Formula	Symmetry	Case	Method	Remark	Result
KTlCdSnSe4	I222	-	DFT-r2SCAN	-	direction-averaged hole mass m_h (harmonic mean) 1.232 m_e; G_VRH 13.75 GPa; Young's modulus (Voigt–Reuss–Hill average) 34.95 GPa; ν_VRH 0.271; speed of sound (longitudinal, polycrystalline) 2.770 km/s
AsSeF	P2_1	-	DFT (LDA)	-	direction-averaged hole mass m_h (harmonic mean) 0.500 m_e
KLiNb2Se6	R3	-	DFT-r2SCAN	-	direction-averaged hole mass m_h (harmonic mean) 0.587 m_e
NaAlSiSe4	I-4	-	v2-sregTM	-	direction-averaged hole mass m_h (harmonic mean) 1.306 m_e
K2Zr2O5	C2/m	-	TPSS	doubtful	direction-averaged hole mass m_h (harmonic mean) 3.004 m_e
Cs2NbO3F	I4mm	keeping the Rb2NbO3F lattice	BLYP	-	direction-averaged hole mass m_h (harmonic mean) 1.678 m_e
Na2ZnBr4	Cmmm	(001) in-plane biaxial strain of +1%	GLLB-SC	doubtful	direction-averaged hole mass m_h (harmonic mean) 1.379 m_e
C24H16S2	P2_1/c	under an applied pressure of 2 GPa	DFT (LDA)	-	direction-averaged hole mass m_h (harmonic mean) 2.016 m_e
Ca2ZrSnS6	P2_1/c	-	DFT-PBEsol	-	direction-averaged hole mass m_h (harmonic mean) 0.556 m_e
Pb2ZrO2Se2	I4/mmm	-	DFT-PBEsol	-	direction-averaged hole mass m_h (harmonic mean) 0.260 m_e
Cd4SnSe5	I-4	-	DFT-PBEsol	doubtful	direction-averaged hole mass m_h (harmonic mean) 4.708 m_e
C4H6N4O3S2	P-1	under an applied pressure of 2 GPa	N12	doubtful	direction-averaged hole mass m_h (harmonic mean) 5.476 m_e
LiS	P6_3/mmc	(0001) in-plane biaxial strain of +1.5%	DFT-PBEsol	-	direction-averaged hole mass m_h (harmonic mean) 0.790 m_e; E(ε) − E(0) 1.995 meV atom⁻¹; direction-averaged in-plane stress σ_ip (positive for tension) 1.503 GPa
PbSnS2	Amm2	(001) in-plane biaxial strain of -1%	r2SCAN+rVV10	doubtful	direction-averaged hole mass m_h (harmonic mean) 0.208 m_e
Mg2HfGeO6	R3	+2.4% uniaxial strain along [0001]	DFT-PBEsol	-	direction-averaged hole mass m_h (harmonic mean) 1.541 m_e; E(ε) − E(0) 3.618 meV atom⁻¹; uniaxial tensile stress (negative in compression) 4.919 GPa
ScCuOS	R-3m	-	DFT-PBEsol	-	direction-averaged hole mass m_h (harmonic mean) 0.740 m_e
C4H4N8	P2_1/c	under an applied pressure of 6 GPa	DFT (LDA)	doubtful	direction-averaged hole mass m_h (harmonic mean) 1.956 m_e
PbZrSi2O7	C2	-	vdW-DF	doubtful	direction-averaged hole mass m_h (harmonic mean) 1.832 m_e
Ga3Al2P2Sb3	I-4m2	-	DFT-PBEsol	doubtful: the gap is so narrow that the bands may be inverted	direction-averaged hole mass m_h (harmonic mean) 0.095 m_e
Ba2Sr2Se3Te	I4/mmm	under an applied pressure of 6 GPa	DFT (LDA)	-	direction-averaged hole mass m_h (harmonic mean) 0.342 m_e
RbKAgAs	P2_1/m	-	DFT-PBEsol	doubtful	direction-averaged hole mass m_h (harmonic mean) 2.600 m_e
K2MoOCl5	I4mm	-3% [100] uniaxial strain	DFT-PBEsol	-	direction-averaged hole mass m_h (harmonic mean) 1.861 m_e; highest spin moment of any atom 0.805 Bohr magnetons; E(ε) − E(0) 1.705 meV atom⁻¹; uniaxial tensile stress (negative in compression) -0.714 GPa
scrutinyite-type SnO2	-	(100) in-plane biaxial strain of -3%	SCAN	-	direction-averaged hole mass m_h (harmonic mean) 1.455 m_e; optical transition energy (median) 9.901 eV; E(ε) − E(0) 16.46 meV atom⁻¹; direction-averaged in-plane stress σ_ip (positive for tension) -7.474 GPa
LaInHgS3	Cmcm	[100] axis strained by +1%, remaining dimensions unchanged	DFT-PBEsol	-	direction-averaged hole mass m_h (harmonic mean) 0.511 m_e; E(ε) − E(0) 0.336 meV atom⁻¹; uniaxial tensile stress (negative in compression) 0.467 GPa